Simulation summary

HSE06 hybrid DFT run on Ga1 N1, aluminum–calcium complex (Al_Ga–Ca_Ga), charge 0, spin 1/2, about C1 symmetry, nucleus: Ga with 4 N at 1.93 to 1.95 Å, 3.38 Å from the atom with the most spin (remark: the isotropic part lacks core polarization) finished: ⁶⁹Ga isotropic hyperfine coupling = -11.3 MHz, ⁶⁹Ga anisotropic hyperfine parameter b (A∥ = a + 2b) = 0.53 MHz
DD-PBE0 on HSE06 geometries run on monoclinic Ga2O3, molybdenum atom occupying a gallium lattice site, charge 0, spin 3/2, on the Ga site with 6 O at a mean 2.00 Å, about Cs symmetry, nucleus: Ga with 4 O at 1.82 to 1.86 Å, 3.4 Å from the atom with the most spin, mean of 2 alike (remark: the isotropic part lacks core polarization) finished: ⁶⁹Ga isotropic hyperfine coupling = 17.5 MHz, ⁶⁹Ga anisotropic hyperfine parameter b (A∥ = a + 2b) = 0.92 MHz
r²SCAN on HSE06 geometries run on As1 Ga1, magnesium–vacancy complex (Mg_Ga–Va_As), charge +1, spin 1/2, about C3v symmetry, nucleus: Ga with 4 As at 2.45 to 2.46 Å, 7.8 Å from the atom with the most spin, mean of 6 alike (remark: this charge is never the stable one; not fully relaxed; rough, as it's sensitive to the k-mesh; the isotropic part lacks core polarization; in a test radical the isotropic part was over 25% off the all-electron value) finished: ⁶⁹Ga isotropic hyperfine coupling = 13.1 MHz, ⁶⁹Ga anisotropic hyperfine parameter b (A∥ = a + 2b) = 0.47 MHz